Computed values

Mn5Ni (P-62m, No. 189) | r2SCAN meta-GGA | frequency of the lowest Γ-point optical mode (negative values denote imaginary frequencies) 178.4 cm⁻¹
K2SrSnTe4 (I-42m), +1.5% uniaxial strain along [100] | r2SCAN meta-GGA | frequency of the lowest Γ-point optical mode (negative values denote imaginary frequencies) 48.65 cm⁻¹ | average high-frequency dielectric constant 5.857 | directionally averaged long-wavelength refractive index 2.420
La2Ru2GeSi (P4mm, No. 99), 4 GPa | DFT (PBEsol) | frequency of the lowest Γ-point optical mode (negative values denote imaginary frequencies) 99.91 cm⁻¹
IST (In3SbTe2) (Immm, No. 71) | DFT (PBEsol) | frequency of the lowest Γ-point optical mode (negative values denote imaginary frequencies) 42.55 cm⁻¹